Calculations on the V$_{\mathrm{Ta}}^{0}$ defect in MgTaRuCo (space group F$\bar{4}$3m) (32-atom cell) with rVV10 yield a DOS within ~0.4 eV of E$_{F}$ of 0.587 states/eV per atom. With vdW-DF2, we obtain for Bi substituting for Ge (9-fold site) in Ca5Ge3H (space group Fmmm) (1 in 12) (remark: doubtful: it includes the strain energy of another functional's geometry) an energy of substitution of -0.19 eV. Calculations on the (10$\bar{1}$0) surface of YbCuBi (space group P6$_{3}$mc) (15.9 Å film) with v2-sregTM yield a work function φ of 4.11 eV. Calculations on BeCd3Te3Se (space group R3m) with DFT (PBEsol) yield a speed of sound (longitudinal, polycrystalline) of 3.547 km s⁻¹, a polycrystalline shear wave velocity of 1.781 km s⁻¹ and a Θ$_{D}$ (elastic) of 193.0 K.